DFT results

compound & symmetry & case & theory & result \\
\hline
NbRu2Pt & P4/mmm, no. 123 & Ta_Nb center, 1 in every 8 substituted & r²SCAN+rVV10 & DOS within ~0.4 eV of E_F 0.716 states/eV per atom \\
Ca2ZnNAs & P2_1/m, no. 11 & (010) surface, slab thickness = 7.6 Å & DFT-HSE06 & valence band maximum below the vacuum level 4.2 eV \\